According to r²SCAN with HSE06 band edges, Ga vacancy in GaAl2P3 [Cc] (remark: further charges may be stable) has a (3+/1+) CTL above the VBM of 0.55 eV, a (3+/1+) CTL below the CBM of 1.74 eV, a (1+/1−) CTL above the VBM of 1.06 eV and a (1+/1−) CTL below the CBM of 1.23 eV.
At the r²SCAN+rVV10 level, Au-197 Mossbauer data on C$_{11}$H$_{8}$AuCl$_{2}$N [Cc, monoclinic] shows a quadrupole splitting (QS) at the Au site of 2.31 mm/s, a zz component of the Au electric-field-gradient tensor in its principal axis system of 21.1 ×10²¹ V/m² and an electric field gradient asymmetry η at the gold nucleus of 0.44.
At the r²SCAN+rVV10 and r²SCAN level, MgSb$_{4}$Te$_{7}$ [P$\bar{3}$m1, trigonal] shows an effective mass of the electron polaron of 0.19 m₀.
At the DFT (r2SCAN) level, Fe$_{3}$Be on SiO$_{2}$ (remark: a learned potential made the glass) shows an unrelaxed W$_{sep}$ of 1.524 J/m^2.
According to r²SCAN+U, EuPd [Cmcm, orthorhombic] has an antiferromagnetic ordering temperature of 73 K, a mean-field ordering temperature of 89 K, a Curie–Weiss temperature of -33 K, a bandwidth of the spin-wave dispersion of 10 meV and a maximum spin wave speed c$_{max}$ of 3.7 km/s.
According to r²SCAN+SOC, cinnabar mercuric telluride (remark: The undoped crystal's own electrons and holes change the coefficient by 10 μV/K or more up to 10¹⁸ per cm³ at 600 K and up to 10¹⁹ at 900 K, and the second set's often at heavier doping and lower temperature too. Those values, of which some even have their sign reversed, hang on the gap, and on giving electrons and holes the same relaxation time. r2SCAN usually makes a gap too narrow. HSE06 gives these bands a gap of 0.89 eV) has a thermoelectric power of the undoped crystal at room temperature of -711 uV/K.
At the r²SCAN+U level, ZnMnAsO$_{6}$ [P$\bar{3}$1c, trigonal] shows a shear modulus μ of 52.0 GPa and a universal anisotropic index of 2.5.
At the DFT (r2SCAN) level, SrPdPtGa$_{2}$ [P4/nmm, tetragonal] shows a zz component of the Pt electric-field-gradient tensor in its principal axis system of 17.0 ×10²¹ V/m² and an electric field gradient asymmetry η at the platinum nucleus of 0.00.
According to r²SCAN+SOC, ScCo$_{4}$Al$_{3}$ [P4/mmm, tetragonal] has a magnetocrystalline anisotropy energy per unit volume of 0.12 MJ/m³ and a magnetocrystalline anisotropy (MCA) of 0.019 meV per magnetic atom.
According to r²SCAN+rVV10, Au-197 Mossbauer data on CoAu$_{2}$F$_{8}$ [C2/m, monoclinic] has a quadrupole splitting (QS) at the Au site of -2.62 mm/s, a zz component of the Au electric-field-gradient tensor in its principal axis system of -24.3 ×10²¹ V/m² and an electric field gradient asymmetry η at the gold nucleus of 0.31.
According to hybrid DFT (HSE06), AcMn2O6 [P-31m] has a calculated energy gap of 0.35 eV.
At the DFT (r2SCAN) level, Fe$_{2}$Ni$_{3}$Ir [P2$_{1}$/m, monoclinic] shows a zz component of the Ir electric-field-gradient tensor in its principal axis system of 2.24 ×10²¹ V/m², an electric field gradient asymmetry η at the iridium nucleus of 0.36, an Ir quadrupolar coupling magnitude of 44.3 MHz and a highest NQR transition frequency for Ir of 22.6 MHz.